Calculated properties

Q: What does PBEsol give for Pt2Ni2GeTi [P4mm, No. 99] (remark: doubtful: the average over energy may be far from the value at the Fermi level itself, and can even change the other way)?
A: The density of states within about 0.4 eV of the Fermi level is 0.448 states/eV per atom.

Task: estimate the r2SCAN+SOC result for the point defect Mo_Ta in TaNi3 [P63/mmc, No. 194] (1-in-6 replacement).
Answer: density of states within about 0.4 eV of the Fermi level 0.568 states/eV per atom

Q: What does optB88-vdW give for a neutral Si interstitial in La2Ni3ZnSi4 [P-4m2] (30-atom cell)?
A: The density of states within about 0.4 eV of the Fermi level is 0.359 states/eV per atom.

Q: What does PBEsol give for Ta5Nb3N6 [C2/m]?
A: The density of states within about 0.4 eV of the Fermi level is 0.352 states/eV per atom, the shear modulus (Hill average) is 156.4 GPa, the Young's modulus (Hill average) is 403.7 GPa, the highest zone-centre vibration of the computed cell is 634.5 cm⁻¹, the energy of mixing from Nb4N3 and Ta4N3 in the I4/mmm structure is 0.333 meV/atom and the Poisson's ratio (Hill average) is 0.290.

Task: estimate the rev-vdW-DF2 result for the point defect V_W× in WNbS4 [P-6m2, No. 187] (supercell of 24 atoms).
Answer: density of states within about 0.4 eV of the Fermi level 0.677 states/eV per atom

Task: estimate the HSE12s result for the point defect P_Se (3-fold site) in SrMo6Se8 [R-3, No. 148] (1-in-16 replacement).
Answer: density of states within about 0.4 eV of the Fermi level 0.293 states/eV per atom

Q: What does HSE06 give for Ca3Pd2 [R-3]?
A: The density of states within about 0.4 eV of the Fermi level is 0.355 states/eV per atom.

Task: estimate the TM result for LaB2C [R-3m, No. 166].
Answer: density of states within about 0.4 eV of the Fermi level 0.305 states/eV per atom